DFT results

compound	symmetry	case	functional	result
Mg<sub>2</sub>Ga	P-62m, hexagonal	-	GGA-PBEsol	N(E) within ~0.2 eV of E<sub>F</sub> 0.330 states/eV per atom; energy per atom referenced to the P-62c structure -4.02 meV per atom
C54 TiGe<sub>2</sub>	-	+3% strain along [100], no Poisson relaxation	r²SCAN	⟨d<sub>NN</sub>⟩ 2.631 Å; minimum first-shell coordination distance d<sub>min</sub> of Ge 2.631 Å; largest Ge–ligand distance in the first coordination shell 2.985 Å